Simulation summary

Compound	Space group	Method	Formation energy from the elements [eV per atom]
Pt3SSe2Te3	P3m1	rev-vdW-DF2	-0.31